Simulation summary

amorphous SiO2 with 4.1 OH per nm², band of the Si-O stretch of OH bonded to Si (mixed with the motion of the slab's own bonds; the lower in wavenumber of 2 such; one mode per cell) at the reacting site after the step O-H* + SiMe3(NMe2) → O-SiMe2(NMe2)* + CH4, 1.5 nm² cell by GGA-PBEsol (remark: not checked against measurements; one small patch, and a learned potential made the glass; the product may have lower forms) → I_IR per cell (E ⊥ surface) 0.3 km/mol